{"compound": "monoclinic PbK2SeTe", "space_group": "P2_1/m, #11", "method": "HSE06", "mean nearest-neighbour distance of Pb [Å]": 2.680}